Ca3V2O8 (C2/c) by DFT-HSE06 → computed band gap 5.20 eV [measured: Ca3V2O8 (R3c): optical gap = 3.5 eV (fundamental absorption boundary, optical absorption)]
CsGaP2 (P-421m) by DFT (LDA) → computed band gap 1.39 eV
Mn$_{2}$Fe$_{3}$Ni$_{3}$ (R3m) by DFT-r2SCAN → computed band gap 0.00 eV
Ir3ZnGa4 (P-4n2) by DFT-r2SCAN → computed band gap 0.00 eV
germanium telluride (Cmcm) by DFT-r2SCAN → computed band gap 0.37 eV [measured: GeTe (amorphous): optical gap = 0.5 eV (300 K, photon energy where absorption coefficient is 100 cm-1, optical absorption)]
Rh$_{3}$GaBi$_{2}$ (P$\bar{6}$2m) by DFT-r2SCAN → computed band gap 0.00 eV
Ag$_{3}$PSe$_{4}$ (C2) by DFT-HSE06 → computed band gap 1.70 eV
Ti$_{3}$VRu (R3m) by DFT-r2SCAN → computed band gap 0.00 eV
TiRe$_{4}$N$_{3}$ (P$\bar{6}$m2) by DFT-r2SCAN → computed band gap 0.00 eV
Cs$_{2}$TlInSb$_{2}$ (C2/c) by DFT-HSE06 → computed band gap 0.18 eV
silver aluminum sulfide (R3m) by DFT-HSE06 → computed band gap 2.73 eV [measured: AgAlS2 (chalcopyrite, I-42d): band gap = 3.13 eV]
carbon tetrafluoride (I$\bar{4}$3m) by DFT-HSE06 → computed band gap 11.48 eV